First-principles data

r2SCAN+rVV10//rev-vdW-DF2 run on the reaction Rh(CH2CHCH2)(CO)* → Rh(CO)* + CH2CHCH2* on Rh(100) (remark: this method puts whole depositions too far uphill) finished: ΔEr (each adsorbed species calculated separately) = -0.01 eV
r2SCAN+rVV10//rev-vdW-DF2 run on H2O2(ad) → 2 OH(ad) on Ir(111) (CO precoverage: 7.8 nm⁻²), surface cell area 1.03 nm² (remark: not checked against measurements) finished: ΔEr (each adsorbed species calculated separately) = -2.33 eV
HSE06-D3(BJ)//r2SCAN+rVV10 run on low-cristobalite SiO2(101) carrying 4.9 single (Q³) SiOH groups per 100 Å², reaction O-AlMe2* + AcOH → O-AlMe(OAc)* + CH4 (co-reactant's ligand exchange; following O-H* + AlMe3 → O-AlMe2* + CH4; the grafted Al is bonded to one O and one OH of the surface), 1.63 nm² supercell (remark: not checked against measurements) finished: reaction energy from separated reactants to separated products = -1.95 eV, ΔE from infinitely separated reactants to infinitely separated products for the best of the sites tested = -2.00 eV, pre-desorption reaction energy E_rxn (vs. separated reactants) = -2.12 eV, energy of desorption of the volatile reaction product = 0.17 eV
RPBE//r2SCAN+rVV10 run on Ge(111) covered by 1 ML H (one per top Ge atom), etch step (*Ge)SiHCl2 + H(g) → *Ge• + SiH2Cl2(g) (H• breaking the last Si-Ge back bond, from the Si side), 1.25 nm² surface cell (remark: not checked against measurements; its electronic state is in doubt) finished: reaction energy from the separated reactants to the separated products = -1.97 eV, energy of the adsorbed product state with respect to the separated reactants = -1.85 eV, energy to desorb the gaseous product = -0.12 eV
optB88-vdW//rev-vdW-DF2 run on bond cleavage in CH3OH* to yield CH3O* and H* on Mo(321) with an acetylacetonate adlayer of 1.8 ligands nm⁻², 1.67 nm² cell, acac: acetylacetonate (remark: not checked against measurements; the layer has a lower arrangement that the search missed) finished: ΔEr (each adsorbed species calculated separately) = -1.74 eV
r2SCAN+rVV10//rev-vdW-DF2 run on bond-breaking step that turns adsorbed CHOH into adsorbed HCO plus hydrogen adatom on Si/Ti-terminated Ti5Si3(0001) (remark: not checked against measurements; run without spin, with rev-vdW-DF2's change with spin added; the program warned about an electronic state) finished: ΔEr (each adsorbed species calculated separately) = -2.40 eV